Simulation summary

* clean Ni(111) single-crystal surface, ordered monolayer of the phosphonic acid C12H24F3O3P (R-PO(OH)2 → RPO3H* + ½ H2, R = 12,12,12-trifluorododecyl), molecules packed at 4.81 per nm², 1 to a cell: BEEF-vdW on rev-vdW-DF2 geometries (remark: this kind of calculation missed its lab check; such changes were mostly too negative) coating-induced work function change 0.90 eV